Simulation summary

At the DFT (PBEsol) level, Sc2TaC2 (C2/c, monoclinic) shows an incompressibility of 150 GPa.